ferroelectric orthorhombic HfO2, Zr_Hf-Ti_Hf, charge -1, spin 1/2, about C1 symmetry, nucleus: O with 3 Hf at 2.09 to 2.20 Å and 1 Ti at 2.18 Å, 2.18 Å from the atom with the most spin; PBEsol on HSE06 geometries (remark: the electron may be partly the host's own); isotropic part of the ¹⁷O hyperfine tensor: 2.31 MHz; anisotropic ¹⁷O hyperfine coupling constant b (A∥ = a + 2b): -2.41 MHz; ¹⁷O quadrupole coupling constant: -1.50 MHz; Voronoi spin population of the atom: 0.016 electrons
alpha-quartz SiO2 (P3221), N on O's site next to S on O's site, in its lowest form at each charge; DD-r2SCAN (remark: not checked against measurements); relaxation volume of the defect with charge +1, electron chemical potential at the VBM: -5.7 Å³; relaxation volume for q = +1, E_F at the CBM: 15.0 Å³; ∂E^f/∂ε_biax, (001) plane, tensile ε > 0, q = +1, E_F = VBM: 69 meV/%; strain derivative of the defect formation energy for uniaxial stress along [100] (tensile strain positive), charge state +1, E_F at the VBM, minimum over defect orientations: -18 meV/%; upper limit over orientations of the formation energy vs. tensile strain slope, uniaxial stress along [100], charge +1, Fermi energy at the valence band edge: 63 meV/%